{"formula": "am-InGaZnO4", "case": "Zn atom (with a share of the trapped electrons; neighbours O at 1.97, 2.02 and 2.07 Å; nearest metal Zn at 2.38 Å; 2.65 Å from the defect) at interstitial H (charge -1; as a hydroxyl; nearest metals Zn at 2.5 Å, Ga at 2.7 Å, Zn at 2.7 Å, In at 2.8 Å and Zn at 2.8 Å)", "xc": "LAK on r²SCAN geometries", "remark": "such values missed their lab check; a learned potential made the glass; metals trap two of the electrons, and in HSE06 such forms are almost never as stable as charge +1; includes a lasting rearrangement of the glass; the sign means little, as η is near 1", "⁶⁷Zn quadrupole coupling constant (C_Q) [MHz]": 16.8, "asymmetry parameter η of the electric field gradient tensor": 0.98}